Computed values

compound, space group, system, functional, result
ordered Ge0.25Si0.75O2, "P321, #150", P321 order with 50% unlike pairs, HSE06@PBE, calculated bandgap 6.7 eV
boron nitride, "Fmm2, #42", "-3% uniaxial strain along [010], other dimensions held", r²SCAN+rVV10, electron effective mass 0.44 m0